{"formula": "Al₂InN₃", "sg": "P3m1", "case": "under biaxial strain of +3% in the (0001) plane", "xc": "GGA-PBEsol", "strain along the (0001) plane normal [%]": -1.375}